First-principles data

Within mBEEF, the (010) surface of Sn2Si3C4Ge (Imm2) (6.9 Å film) (remark: doubtful: it includes the strain energy of another functional's geometry) is found to have a surface energy of 1.26 J/m2.

Within DFT (PBEsol), the (100) facet of intermetallic Pd2AuIn2 (P4/mbm, No. 127) (7.4 Å thick layer) is found to have a surface energy of 1.31 J/m2.

Cs2KCrBr6 (cesium potassium chromium bromide) (Fm-3m, No. 225) was studied in DFT (PBEsol), where its volume equals 34.2 Å³/atom.

Within BEEF-vdW, a Vac_Fe^{×} center (site 2 of 2) in intermetallic FeNi2 (P-62m, No. 189) (cell size N_atoms = 27) is found to have a density of states within about 0.4 eV of the Fermi level of 0.966 states/eV per atom, a spin polarisation near the Fermi level of -55.38 %, a net spin moment of the cell of 32.93 μB and a largest spin moment on one atom of 2.923 μB.

The (11-20) facet of Ge2Te3 (R-3m, No. 166) (8.1 Å thick layer) was studied in DFT-LDA, where its work function equals 5.02 eV.

Within MACE-MPA-0 (machine-learned potential), intermetallic SrMg6In2 (P4/mmm, No. 123) is found to have an elastic constant C44 of 22.82 GPa, a highest zone-centre vibration of the computed cell of 219.1 cm⁻¹, a Poisson's ratio (Hill average) of 0.312, a longitudinal speed of sound in a polycrystal of 4.033 km/s, a transverse speed of sound in a polycrystal of 2.108 km/s and an elastic Debye temperature of 237.0 K.

BeNa2SiSe4 (I-4, No. 82) was studied in r2SCAN meta-GGA, where its electron effective mass equals 0.27 m_e.

The (10-10) facet of Sc6MnAs2 (scandium manganese arsenide) (P-62m, No. 189) (12.5 Å thick layer) was studied in HSE06 hybrid DFT, where its density of states within about 0.2 eV of the Fermi level equals 0.541 states/eV per atom.

NaAcPb2Se2S2 (Imm2, No. 44) was studied in DFT (PBEsol), where its hole mass (harmonic mean over directions) equals 0.313 m_e and its energy of mixing from NaAcPb2S4 and NaAcPb2Se4 in the I-4m2 structure equals 7.027 meV/atom.

Within HSE06 hybrid DFT, an Al_Ta center in gamma′-TaCo3 (1/8 substitution) (remark: doubtful: it includes the strain energy of another functional's geometry) is found to have a substitution energy of 0.12 eV.

Within DFT-LDA, a La_i^{×} center in La8Ge5Sb (I-4, No. 82) (cell size N_atoms = 28) is found to have a density of states within about 0.4 eV of the Fermi level of 0.674 states/eV per atom.

Within HSE06 hybrid DFT, a Vac_Si^{×} center (site 6 of 7) in Ge5Si7 (Pm, No. 6) (Si-rich environment, 24 atoms per supercell) (remark: doubtful: it includes the strain energy of another functional's geometry) is found to have a formation energy of 3.26 eV.

Within DFT (PBEsol), the (100) facet of ZrTi3N4 (zirconium titanium nitride) (I4/mmm, No. 139) (4.3 Å thick layer) is found to have a computed band gap of 0.00 eV.

The (100) facet of CsHO (Pnma, No. 62) (11.0 Å thick layer) was studied in DFT (PBEsol), where its ionization potential equals 3.55 eV.

Within GW (G0W0@r2SCAN), Zn4As5P3 (P1, No. 1) is found to have an onset of strong absorption (10 per μm) of 2.714 eV, a reflectance at 589 nm of 29.53 %, a refractive index at 589 nm of 3.380, an extinction coefficient at 589 nm of 0.000, a refractive index at 193 nm of 2.307 and an extinction coefficient at 193 nm of 2.631.

Within SCAN0, wurtzstannite copper zinc silicon selenide is found to have a computed widest gap near the Fermi level of 2.532 eV and a computed gap between filled and empty levels of 2.532 eV. When it is measured, the band gap is 2.15 eV (wurtz-stannite, indirect, E perpendicular to c, extrapolated to 0 K).